Simulation summary

bare Cu(111), reaction RuO4 → RuO3* + O* at a full inhibitor layer of 1-hexyne (bound by BuCCH → C6H9* + ½ H2; 6.1 per nm²), less one molecule per cell,, 1.48 nm² cell by rev-vdW-DF2//r²SCAN+rVV10 (remark: not checked against measurements; from a constrained structure, not a true saddle) → transition-state energy (relative to the separated reactants) -2.27 eV, activation barrier (from the adsorbed state) 0.42 eV, shift of the transition-state energy by the inhibitor (inhibited less uninhibited surface, each at its best site) -0.47 eV
amorphous SiO₂ dried to 1.4 free OH per nm², with strained Si atoms exposed, reaction Si2H6 → SiH2(SiH3)* + H* (opening one of the surface's Si-O bonds), 1.45 nm² cell by ωB97M-V//r²SCAN+rVV10 with a CCSD(T) cluster correction (remark: r2SCAN+rVV10 missed its lab check on barriers; one patch of a glass that a learned potential made; the slab has a lower form) → transition-state energy (relative to the separated reactants) -0.08 eV
bare Mo(110), reaction [C5H4N]* + Mo(cht)(CO)3 → [C5H4N]Mo(cht)(CO)2* + CO (Mo(cht)(CO)3 = tricarbonyl(cycloheptatriene)molybdenum) at a full inhibitor layer of pyridine (bound by pyridine → C5H4N* + ½ H2; 4.6 per nm²), 1.54 nm² cell by optB88-vdW//r²SCAN+rVV10 (remark: not checked against measurements; a higher saddle may lie on the way; from a constrained structure, not a true saddle) → transition-state energy (relative to the separated reactants) 4.19 eV, activation barrier (from the adsorbed state) 4.93 eV
glassy Si₂N₂O, reaction Si-O + H2O → Si-OH + H-O of one molecule with one Si-O bond, at one 1.61 Å bond picked as typical, with the attacked Si bonded to 3 O and 1 N, and the leaving O to 2 Si at an angle of 122° to the bond by PBE0-D3(BJ) on r²SCAN+rVV10 geometries (remark: barely checked against measurements; a learned potential made the glass; probably about 0.2 eV too low, to judge by coupled cluster on molecules; the attacked bond doesn't fully break) → transition-state energy (relative to the free gas and the empty glass) 2.40 eV, activation barrier (from the molecule's lowest state beside the bond) 2.52 eV
a-InGaZnO₄ slab with 6.9 surface OH per nm², reaction O-[C3H9Si]* + Ru(EtCp)2 → O-Ru(EtCp)* + [C3H9Si]EtCp (Ru(EtCp)2 = bis(ethylcyclopentadienyl)ruthenium) at a full inhibitor layer of (dimethylamino)trimethylsilane (bound by SiMe3(NMe2) + H* → SiC3H9* + C2H7N; 3.4 per nm²), 1.16 nm² cell by r²SCAN+rVV10 (remark: not checked against measurements; from a constrained structure, not a true saddle; one patch of a glass that a learned potential made; the slab has a lower form) → transition-state energy (relative to the separated reactants) 5.54 eV
bare Ru(0001), reaction [C6H17N2Si]* + Hf(OtBu)4 → OtBu* + [C6H17N2Si]Hf(OtBu)3* (Hf(OtBu)4 = tetrakis(tert-butoxo)hafnium) at a full inhibitor layer of bis(dimethylamino)dimethylsilane (bound by SiMe2(NMe2)2 → SiC6H17N2* + ½ H2; 1.9 per nm²), 1.57 nm² cell by r²SCAN+rVV10 (remark: not checked against measurements; a structure isn't fully relaxed; from a constrained structure, not a true saddle) → transition-state energy (relative to the separated reactants) 3.13 eV, activation barrier (from the adsorbed state) 4.07 eV
clean W(110), reaction Mo(C6H6)2 → Mo(C6H6)* + C6H6*, 1.13 nm² cell by r²SCAN+rVV10 (remark: this method missed its lab check on barriers; a higher saddle may lie on the way; a structure isn't fully relaxed; crowded by its periodic images) → transition-state energy (relative to the separated reactants) -3.70 eV
disordered RuO₂ on Ru(0001) with an OH density of 3.8 nm⁻² (ruthenium native-oxide model), reaction MoOF4 → MoOF3* + F*, 1.57 nm² cell by RPBE//r²SCAN+rVV10 (remark: r2SCAN+rVV10 missed its lab check on barriers; a structure isn't fully relaxed; its electronic state is in doubt; one patch of a glass that a learned potential made) → transition-state energy (relative to the separated reactants) 0.62 eV